Simulation summary

LAK on r2SCAN geometries gives a Zn atom (neighbours O at 1.98, 1.99, 2.02 and 2.09 Å; nearest metal Ga at 2.98 Å; 4.38 Å from the defect) at an O vacancy (charge +1; the missing O was bonded to 4 Zn; nearest metals Zn at 1.9 Å, Zn at 1.9 Å, Zn at 2.1 Å, Zn at 2.8 Å and Ga at 3.3 Å) in a-Ga-Zn-O (cation ratio Ga:Zn = 1:1) (remark: a learned potential made the glass; this form is never the stable one in HSE06) a s-projected atomic spin population (PAW sphere) of 0.003 electrons, an on-site p spin magnetisation within the PAW radius of 0.001 electrons and a d component of the site-projected spin magnetisation (PAW sphere) of 0.002 electrons.
DFT (LDA) predicts that a 4-layer stack of H-MoTe2 in AbA BcB CaC AbA stacking (site letters run upward through the stack, cations lowercase and anions uppercase) (remark: not checked against measurements) has an avg. ESP at layer 2 atoms minus avg. ESP at layer 1 atoms (bottom-up numbering) of -54.8 mV, an avg. ESP at layer 3 atoms minus avg. ESP at layer 2 atoms (bottom-up numbering) of -69.6 mV and an avg. ESP at layer 4 atoms minus avg. ESP at layer 3 atoms (bottom-up numbering) of -79.8 mV.